DFT results

At the SCAN+rVV10 level, a neutral Sn vacancy in ordered In4.5Ga0.5Sn (P4/mmm) (24-atom cell, μ_i = μ_i(pure element)) (remark: doubtful: it includes the strain energy of another functional's geometry) shows an energy of formation of 0.15 eV.

According to GGA-PBEsol, a neutral Bi-on-Te antisite defect in Y4GeBi2Te (P2/m) (32-atom cell, μ_i = μ_i(pure element)) has an energy of formation of 1.37 eV.

At the HSE level, the ScAuSn (10-10) surface (P63mc) (7.8 Å thick film) (remark: doubtful: it includes the strain energy of another functional's geometry) shows an E_surf of 1.40 J m-2.

According to BEEF-vdW, Zr2WTi2C5 (R3m) has an electronic DOS in a window of about ±0.4 eV centered on the Fermi energy of 0.266 states/eV per atom.

According to AM05, the CaPtSn (10-10) surface (P-62m) (12.7 Å thick film) (remark: doubtful: it includes the strain energy of another functional's geometry) has an E_surf of 1.09 J m-2.

At the r²SCAN level, Cr15Sb (Immm) (two dopants in close proximity) shows an electronic DOS in a window of about ±0.4 eV centered on the Fermi energy of 0.764 states/eV per atom and an energy of the pair relative to the two isolated defects of 0.828 eV.

According to GGA-PBEsol, the Ti2CoPd (110) surface (P4/mmm) (4.0 Å thick film) has an E_surf of 2.02 J m-2.

At the GGA-PBEsol level, La2AgIn3 (P3m1) shows a ΔE_f of -0.53 eV atom⁻¹.

At the HSE06+D3 level, Sn2Mo2S5Se3 (Cm) shows an atomic volume of 22.1 Å³/atom.

At the HSEsol level, a (11-20) film of HgZn2S3 (thickness: approx. 8 Å, indexing: ordered cell) shows a calculated direct band gap of 2.648 eV.

At the HSE06@PBE level, Si substituting for B in Ba2MgB2O6 (R-3m) (12.5% Si) (remark: doubtful) shows a calculated largest energy gap near the Fermi level of 2.306 eV.

At the r²SCAN level, a Cu substitutional on Mg in Mg2InSbN4 (Pmn21) (1/8 substitution) shows a total spin moment per cell of 1 Bohr magnetons and a largest on-site spin moment of 0.561 Bohr magnetons.

At the GGA-PBEsol level, Li substituting for Zr in ZrS (P4/nmm) (25% Li) (remark: doubtful: this method may have relaxed the cell to another structure than the given one) shows an electronic DOS in a window of about ±0.4 eV centered on the Fermi energy of 0.517 states/eV per atom.

At the rev-vdW-DF2 level, an In substitutional on Mo (next to 3 Se and 3 Te) in ordered MoSe1.5Te0.5 (P3m1) (1/8 substitution) shows a substitution energy of 3.62 eV.

At the optPBE-vdW level, Sc2TaCo3 (P4/mmm) shows an atomic volume of 15.2 Å³/atom.

According to r²SCAN, C substituting for N (site 1 of 2) in CaSiN2 (Pna21) (1 in 16) has a unit-cell parameter a of 5.300 Å, a unit-cell edge length b of 7.256 Å, a lattice parameter c of 5.229 Å, a doped-site bond distance d_avg, averaged over the 2 nearest neighbours of 1.840 Å and a ΔV/V (per-atom volumes) of 1.454 %.

At the r2SCAN+rVV10 level, the (100) surface of Nb6NiCu (I4/mmm) (9.3 Å film) shows an electronic DOS in a window of about ±0.2 eV centered on the Fermi energy of 0.974 states/eV per atom.

At the LDA level, the AgCuO2 (001) surface (P21/c) (9.6 Å thick film) shows a calculated VBM–CBM gap of 0.00 eV.

At the HSE level, the (100) surface of BaLaNO (Pca21) (7.4 Å film) shows a calculated VBM–CBM gap of 1.40 eV.

According to HSE, the ScHfNi (001) surface (Pnma) (11.4 Å thick film) (remark: doubtful: it includes the strain energy of another functional's geometry) has an E_surf of 1.86 J m-2.

According to LDA, the Pt4AgZn5 (101) surface (P4/mmm) (8.4 Å thick film) (remark: doubtful: it includes the strain energy of another functional's geometry) has an E_surf of 2.39 J m-2.

According to PET-MAD-S 1.6 (machine-learned potential), ordered Cd0.5Hg0.5S0.25Te0.75 (R3m) (remark: without LO-TO splitting) has a highest Γ-point phonon frequency of 256 1/cm.

According to LDA, a neutral O vacancy in a sheet of CuAsO2 (supercell of 32 atoms) (remark: doubtful) has an electron affinity (EA) of 3.05 eV.

According to TM, a Ga substitutional on Al (next to 8 Al, 2 Cu and 2 Ti) in TiAgCuAl9 (P4mm) (1/36 substitution) has an electronic DOS in a window of about ±0.4 eV centered on the Fermi energy of 0.409 states/eV per atom.

At the LDA level, PtNiAgAl3 (P3m1) (remark: doubtful: it includes the strain energy of another functional's geometry) shows a ΔE_f of -0.45 eV atom⁻¹.

At the GGA-PBEsol level, the InAl2As2Sb (100) surface (I-4m2) (10.6 Å thick film) shows a calculated direct band gap of 1.037 eV.

At the r²SCAN level, Ge substituting for Ga in CrIrGa2 (Fm-3m) (1 in 16) shows a substitution energy of 0.92 eV.

At the MACE-MPA-0 (machine-learned potential) level, Ti2Ta2Co4Al5Ni3 (Cm) shows a ΔE_f of -0.26 eV atom⁻¹.

According to GGA-PBEsol, the Zr2TiGa2 (101) surface (P4/mbm) (6.6 Å thick film) has a magnetization M of 0.03 μ_B/atom.

According to r2SCANh, ordered In0.625Ga0.375Te0.25Se0.5S0.25 (Pm) (remark: doubtful: it includes the strain energy of another functional's geometry) has a mixing energy relative to Ga4TeSe2S and In4TeSe2S in the P2/m structure of 13.92 meV/atom.

According to WC, the InBiO4 (100) surface (Cmmm) (10.2 Å thick film) has a calculated VBM–CBM gap of 0.00 eV.

At the HSE level, an Ir substitutional on Pt in CuAu-I-type PtMn (1/16 substitution) (remark: doubtful: the run may have ended in a false, metastable or unconverged electronic or spin state) shows an electronic DOS in a window of about ±0.4 eV centered on the Fermi energy of 0.266 states/eV per atom and a largest on-site spin moment of 4.404 Bohr magnetons.